First-principles data

When cubic ordered Cs0.5K0.5Si in #195 is calculated with r2SCAN, the net magnetic moment is 0.00 μB/atom.